First-principles data

With r2SCAN+D3(BJ), we obtain for BiSbTe2S (P2/m) a volume of 30.9 Å³ per atom.
With HSE, we obtain for CaHPZn (No. 166) a volume of 16.8 Å³ per atom.
Calculations on BrCl5I2Pt2 (No. 8) with PET-OMAD-S+D3(BJ) (machine-learned potential) yield a volume of 23.3 Å³ per atom.
Calculations on Pt2Se6Sn (No. 164) (pressurized to 8 GPa) with HSE06+D3(BJ) yield a volume of 18.8 Å³ per atom.